W2Te3Se (space group P3m1) | SCAN (remark: doubtful: it includes the strain energy of another functional's geometry) | mixing energy relative to WTe2 and WSe2 in the P63/mmc structure 21.05 meV per atom